Calculated properties

[LDA on PBEsol geometries] ruthenium aluminide [Pm-3m], tin atoms randomly occupying aluminum lattice sites, concentration 24% on the aluminum sublattice, 11.8 per 100 sites overall: electronic density of states at the Fermi energy, N(E_F) = 0.79 states/(eV atom)